Rb2NaPdF6 (I4/mmm): theory against experiment

Density: calculated: r2SCAN 4.4 g/cm³ | experiment: 4.38 g/cm³ (tetragonal, 298 K, X-ray); 4.33 g/cm³ (tetragonal, 298 K)